First-principles data

formula & system & theory & remark & valence band maximum of the slab's upper half relative to vacuum [eV] & lowest empty level of the top half of the slab, measured from vacuum [eV] \\
\hline
Cl-terminated Si$_{0.5}$Ge$_{0.5}$(100)-(2×1) (one Cl per dimer atom) after adsorption of 13.1 O atoms/nm² & surface area of 1.23 nm² per cell & HSE06//r²SCAN+rVV10 & a rebuilt layer, which a real surface needn't reach; one random arrangement of the alloy; r2SCAN+rVV10 missed its lab check on level shifts & -5.99 & -4.32 \\
initially adsorbate-free β-Ga$_2$O$_3$(010) surface in a rearranged configuration, at an adsorbed HBr loading of 2.9/nm² & surface area of 1.37 nm² per cell & HSE06//r²SCAN+rVV10 & - & -7.97 & -3.83 \\
AlN(10-10), with one NH2 on each top Al and one H on each top N, after adsorbing 2.2 HF per nm² & surface area of 0.93 nm² per cell & HSE06//r²SCAN+rVV10 & - & -6.02 & -0.90 \\
N-adsorbed Ge(100) (θ = 1.6 N/nm², clean starting surface: p(2×2), buckled dimers) & surface area of 1.28 nm² per cell & r²SCAN+rVV10 & a rebuilt layer, which a real surface needn't reach; this method missed its lab check on level shifts & -5.01 & -4.28 \\